Computed values

Calculations on GeSe₂ (space group #122) (+3% uniaxial strain along [001]) with DFT (PBE) yield a mean transverse strain ε_trans of -1.635 %.

Calculations on tetragonal AuCsI₃ with HSE06@PBE yield a calculated band gap E_g of 1.14 eV. In experiments on it, the band gap is 1.31 eV (mixed-valence double perovskite, direct).